At the r2SCAN+U level, CrO$_6$Ti$_2$ [C2/m, no. 12] shows a density of 4.24 g/cm³ and an energy above competing phases of 81 meV/atom.
At the DFT (PBEsol) level, YTaN2 [Pnma] shows a density of 10.09 g/cm³, an energy above competing phases of 17 meV/atom and a states at Fermi level of 0.21 per eV per atom.
In experiments on ThSiS (tetragonal, P4/nmm), the density is 7.37 g/cm³ (powder, experimental density). At the r2SCAN+rVV10 level, ThSiS [I4/mmm] shows a density of 7.44 g/cm³, an energy above competing phases of 7 meV/atom, a cohesive energy of 6.27 eV/atom and a states at Fermi level of 0.16 per eV per atom.
According to DFT (r2SCAN), AlNOZn [Pmc2$_1$, no. 26] has a density of 4.61 g/cm³, an energy above competing phases of -10 meV/atom and a cohesive energy of 4.87 eV/atom.
At the r2SCAN+U level, Ba$_2$CuLa$_4$O$_{10}$Pt [Cmmm, no. 65] shows a density of 7.42 g/cm³ and an energy above competing phases of 0 meV/atom.
At the DFT (r2SCAN) level, Ge$_{63}$Tc [P$\bar{4}$3m, no. 215] shows a density of 5.31 g/cm³, an energy above competing phases of 43 meV/atom, a cohesive energy of 3.88 eV/atom and a states at Fermi level of 0.00 per eV per atom.
At the DFT (r2SCAN) level, Ir2In3 [P-3m1] shows a density of 12.46 g/cm³, an energy above competing phases of 24 meV/atom, a cohesive energy of 4.52 eV/atom and a states at Fermi level of 0.61 per eV per atom.
At the r2SCAN+rVV10 level, BaLa$_5$Te$_8$ [I$\bar{4}$, no. 82] shows a density of 6.62 g/cm³, an energy above competing phases of 5 meV/atom, a cohesive energy of 5.01 eV/atom and a states at Fermi level of 0.63 per eV per atom.
At the DFT (r2SCAN) level, TiIr [P4/mmm] shows a density of 13.41 g/cm³, an energy above competing phases of 24 meV/atom, a cohesive energy of 6.84 eV/atom and a states at Fermi level of 0.93 per eV per atom.
At the DFT (r2SCAN) level, BaAs2O6 [C2/c] shows a density of 4.95 g/cm³, an energy above competing phases of 14 meV/atom and a cohesive energy of 4.63 eV/atom.
According to DFT (r2SCAN), GeV$_7$ [Pm$\bar{3}$, no. 200] has a density of 6.69 g/cm³, an energy above competing phases of -13 meV/atom, a cohesive energy of 4.78 eV/atom and a states at Fermi level of 0.88 per eV per atom.
According to r2SCAN+rVV10, OsSc$_2$Sn [Fm$\bar{3}$m, no. 225] has a density of 8.86 g/cm³, an energy above competing phases of 154 meV/atom, a cohesive energy of 5.55 eV/atom and a states at Fermi level of 0.31 per eV per atom.